Computed values

Calculations on As3Cu2Gd2O in P4/nmm with r²SCAN+rVV10 yield a net magnetic moment μ of 0.0 μB per atom.
With r²SCAN+rVV10, we obtain for PdCl2 in R-3m a net magnetic moment μ of 0.0 μB per atom.
With r²SCAN+rVV10, we obtain for the hafnium nickel antimonide Hf3Ni4Sb4 in Amm2 a net magnetic moment μ of 0.0 μB per atom.
With r²SCAN+rVV10, we obtain for K2HfAs2 in Ibam a net magnetic moment μ of 0.0 μB per atom.
With r²SCAN, we obtain for LuScCo6B4 in P6/mmm a net magnetic moment μ of 0.0 μB per atom.
Calculations on the strontium europium chloride SrEu2Cl6 in P-62m with r²SCAN yield a net magnetic moment μ of 1.6 μB per atom.
With PBE, we obtain for the Li-Ce-Mg compound LiCeMg4 in F-43m a net magnetic moment μ of 0.0 μB per atom.
With r²SCAN, we obtain for Fe7P in Im-3m a net magnetic moment μ of 2.3 μB per atom.